First-principles data

GGA-PBEsol run on Ca2HfBiO6 (space group R3), +3% uniaxial strain along [1-100], other dimensions held finished: density of electronic states g(E) within roughly 0.2 eV on either side of the Fermi level = 0.385 states/eV per atom, E(ε) − E(0) = 8.411 meV atom⁻¹, uniaxial stress σ (positive in tension) = 6.711 GPa
PBEsol+DMFT run on monoclinic Rh1 Ta2 Te6 (space group C2/m) finished: largest long-lived d-shell local moment in the paramagnetic state = 0.027 μB, largest instantaneous d-shell moment m_inst = 1.142 μB, quasiparticle mass enhancement = 1.011
r²SCAN run on tetragonal Co1 Ti2 (space group I4/mmm) finished: magnetic moment = 0.18 μB per atom
OFR2 run on hexagonal CaH₂, initial space group P63/mmc finished: E_form = -0.58 eV atom⁻¹; vs lab value: CaH2 (Pnma): formation enthalpy -181.5 kJ/mol (single crystal, 298 K)
BEEF-vdW run on trigonal S10 Sn4 V1 (space group P3̄m1), with the lattice vectors of VSn₄Se₁₀ finished: density of electronic states g(E) within roughly 0.4 eV on either side of the Fermi level = 0.238 states/eV per atom, near-EF spin polarization = 78.15 %, largest local magnetic moment (spin contribution) = 1.594 μB
PBEsol+DMFT run on rhombohedral Pt1 Sn1 Te6 Ti1 (space group R3) finished: largest long-lived d-shell local moment in the paramagnetic state = 0.265 μB, largest instantaneous d-shell moment m_inst = 1.558 μB, quasiparticle mass enhancement = 1.125
vdW-DF2 run on trigonal Ca2 F2 Te1 (space group P3̄m1), (112̄0) plane strained biaxially by -1% (remark: doubtful) finished: hole conductivity effective mass (directional harmonic mean) = 0.700 mₑ
LMBJ run on gamma-InSe (space group R3m) finished: calculated minimum direct energy gap = 1.319 eV; vs lab value: smallest direct gap 1.35 eV (rhombohedral)
HISS run on Ir3Al3Si (space group R-3m) finished: atomic volume = 14.4 Å³ per atom
HSEsol run on trigonal C2 P2 Sc3 V1 (space group P3̄m1) finished: calculated band-gap energy = 0.00 eV
rev-vdW-DF2 run on hexagonal ordered InSe₀.₅S₀.₅ (space group P6̄m2), (0001) plane strained biaxially by +1% (remark: doubtful: the gap is so narrow that the bands may be inverted) finished: electron band mass = 0.07 mₑ
LAK run on cubic Bi1 Li1 Mg1 Pt1 (space group F4̄3m) finished: atomic volume = 19.1 Å³ per atom
SOGGA run on rhombohedral Br6 Ge1 Sr1 (space group R3̄m) finished: hole conductivity effective mass (directional harmonic mean) = 2.125 mₑ, C11 = 6.49 GPa, C12 = 2.80 GPa, C13 = 7.92 GPa, C33 = 49.60 GPa
LDA run on trigonal ordered SnTe₀.₂₅S₁.₇₅ (space group P3m1), (0001) plane strained biaxially by -1.5% finished: electron band mass = 0.34 mₑ
vdW-DF3-opt2 run on monoclinic Cu1 La4 O7 (space group C2/m), external pressure of 10 GPa finished: calculated band-gap energy = 0.00 eV
MACE-MPA-0 (machine-learned potential) run on Ga3AlAsBi3 (space group Pmm2) (remark: without LO-TO splitting) finished: highest phonon wavenumber at q = 0 (without LO–TO splitting) = 274 cm^-1
HISS run on hexagonal Ge1 Mn3 (space group P6₃/mmc) finished: calculated band-gap energy = 0.00 eV; vs lab value: Ge1 Mn3 (phase not stated): band gap 0 eV (a metal, no gap)
LAK run on CdHfSi2O7 (space group C2) finished: hole conductivity effective mass (directional harmonic mean) = 2.508 mₑ, median energy of optical transitions = 11.57 eV
GGA-PBEsol run on NaBiS2 (space group R3m), R3m order with 55% unlike pairs finished: E_form = -0.72 eV atom⁻¹
HSE06+D3 run on orthorhombic CH₄N₂O (space group Pnma) finished: calculated minimum direct energy gap = 6.908 eV
GGA-PBEsol run on Ni3B2 (space group P4/mbm), at 6 GPa finished: atomic volume = 8.1 Å³ per atom
rev-vdW-DF2 run on monoclinic Mo1 Nb2 Se6 (space group C2/m) (remark: doubtful) finished: density of electronic states g(E) within roughly 0.2 eV on either side of the Fermi level = 0.324 states/eV per atom
HSE06 run on tetragonal Cd1 Pb6 S7 (space group I4/mmm), (001) plane strained biaxially by +1%, remaining dimensions unchanged finished: calculated band-gap energy = 1.30 eV
r²SCAN run on orthorhombic Au5 Cu4 Pd1 (space group Cmmm) finished: E_form = -0.09 eV atom⁻¹
mBEEF run on trigonal Cd6 Pt1 Rh2 (space group P3̄m1) finished: density of electronic states g(E) within roughly 0.2 eV on either side of the Fermi level = 0.359 states/eV per atom
r²SCAN run on rhombohedral Al3 As1 Bi4 In2 (space group R3m) finished: bulk elastic modulus = 44 GPa
GGA-PBEsol run on orthorhombic Ag2 Al1 Ga1 Mg12 (space group Cmmm), (001) plane strained biaxially by -0.5% finished: density of electronic states g(E) within roughly 0.4 eV on either side of the Fermi level = 0.379 states/eV per atom, E(ε) − E(0) = 0.161 meV atom⁻¹, mean in-plane stress σ∥ (positive = tensile) = -0.276 GPa
GGA-PBEsol run on CuSnSb (space group P3m1) finished: density of electronic states g(E) within roughly 0.2 eV on either side of the Fermi level = 0.415 states/eV per atom, Fermi-surface average of vF = 10.45 10⁵ m/s
PET-OMat-S (machine-learned potential) run on orthorhombic Ag2 Cs2 Hf1 Se4 (space group C222) finished: E_form = -1.02 eV atom⁻¹
GGA-PBEsol run on orthorhombic C1 Co2 (space group Pnnm), uniaxial [001] strain of +0.8% finished: density of electronic states g(E) within roughly 0.2 eV on either side of the Fermi level = 0.935 states/eV per atom, E(ε) − E(0) = 0.483 meV atom⁻¹, uniaxial stress σ (positive in tension) = 2.546 GPa
r²SCAN run on MgAl₂O₄ spinel (space group Fd3̄m), under uniaxial strain of +1.5% in the [111] direction, other dimensions fixed (remark: doubtful: the k-mesh, or the interpolation on it, may be too coarse) finished: E_onset (α = 10 μm⁻¹) = 6.571 eV
PET-OMat-S (machine-learned potential) run on rhombohedral Cd2 Cu2 P1 Sb1 (space group R3m) finished: atomic volume = 21.6 Å³ per atom